Simulation summary

crystal & space group & method & result \\
\hline
hexagonal RhMnAs & #189 & r2SCAN & sum of the 0 K compliance matrix elements S$_{11}$ and S$_{12}$ 4.10 1/TPa; elastic compliance S$_{13}$ at 0 K -2.10 1/TPa; elastic compliance S$_{33}$ at 0 K 7.21 1/TPa \\
Zr2Al4C5 & R-3m & r2SCAN & sum of the 0 K compliance matrix elements S$_{11}$ and S$_{12}$ 2.13 1/TPa; elastic compliance S$_{13}$ at 0 K -0.43 1/TPa; elastic compliance S$_{33}$ at 0 K 2.76 1/TPa \\
tetragonal Hf$_{5}$BN$_{4}$ & #87 & r2SCAN & sum of the 0 K compliance matrix elements S$_{11}$ and S$_{12}$ 1.73 1/TPa; elastic compliance S$_{13}$ at 0 K -0.37 1/TPa; elastic compliance S$_{33}$ at 0 K 2.01 1/TPa \\
β-SeO2 & Pmc21 & r2SCAN+rVV10 & elastic compliance S$_{11}$ at 0 K 7.19 1/TPa; elastic compliance S$_{22}$ at 0 K 28.6 1/TPa; elastic compliance S$_{33}$ at 0 K 49.7 1/TPa; elastic compliance S$_{12}$ at 0 K -1.49 1/TPa; elastic compliance S$_{13}$ at 0 K -0.72 1/TPa; elastic compliance S$_{23}$ at 0 K -20.3 1/TPa \\
orthorhombic SnCaO$_{3}$ & - & r2SCAN & elastic compliance S$_{11}$ at 0 K 4.33 1/TPa; elastic compliance S$_{22}$ at 0 K 4.39 1/TPa; elastic compliance S$_{33}$ at 0 K 4.99 1/TPa; elastic compliance S$_{12}$ at 0 K -1.00 1/TPa; elastic compliance S$_{13}$ at 0 K -1.56 1/TPa; elastic compliance S$_{23}$ at 0 K -1.20 1/TPa \\
hexagonal Nb$_{3}$S$_{4}$ & #176 & r2SCAN & sum of the 0 K compliance matrix elements S$_{11}$ and S$_{12}$ 8.10 1/TPa; elastic compliance S$_{13}$ at 0 K -3.13 1/TPa; elastic compliance S$_{33}$ at 0 K 7.66 1/TPa \\
La3MnAlS7 & P63 & r2SCAN & sum of the 0 K compliance matrix elements S$_{11}$ and S$_{12}$ 12.3 1/TPa; elastic compliance S$_{13}$ at 0 K -8.60 1/TPa; elastic compliance S$_{33}$ at 0 K 27.1 1/TPa \\
tetragonal In$_{2}$SbAs & #115 & r2SCAN+rVV10 & sum of the 0 K compliance matrix elements S$_{11}$ and S$_{12}$ 14.5 1/TPa; elastic compliance S$_{13}$ at 0 K -8.05 1/TPa; elastic compliance S$_{33}$ at 0 K 22.6 1/TPa \\
GaAlN2 & Pmc21 & r2SCAN & elastic compliance S$_{11}$ at 0 K 3.09 1/TPa; elastic compliance S$_{22}$ at 0 K 3.14 1/TPa; elastic compliance S$_{33}$ at 0 K 2.77 1/TPa; elastic compliance S$_{12}$ at 0 K -0.95 1/TPa; elastic compliance S$_{13}$ at 0 K -0.51 1/TPa; elastic compliance S$_{23}$ at 0 K -0.53 1/TPa \\
wurtzite-derived ZnSiN$_{2}$ & - & r2SCAN & elastic compliance S$_{11}$ at 0 K 3.06 1/TPa; elastic compliance S$_{22}$ at 0 K 3.32 1/TPa; elastic compliance S$_{33}$ at 0 K 2.48 1/TPa; elastic compliance S$_{12}$ at 0 K -1.07 1/TPa; elastic compliance S$_{13}$ at 0 K -0.36 1/TPa; elastic compliance S$_{23}$ at 0 K -0.60 1/TPa \\
trigonal Nb$_{10}$Si$_{6}$C & #162 & r2SCAN & sum of the 0 K compliance matrix elements S$_{11}$ and S$_{12}$ 2.15 1/TPa; elastic compliance S$_{13}$ at 0 K -0.65 1/TPa; elastic compliance S$_{33}$ at 0 K 3.11 1/TPa \\
C40 TaSi2 & P6222 & r2SCAN & sum of the 0 K compliance matrix elements S$_{11}$ and S$_{12}$ 2.41 1/TPa; elastic compliance S$_{13}$ at 0 K -0.47 1/TPa; elastic compliance S$_{33}$ at 0 K 2.27 1/TPa \\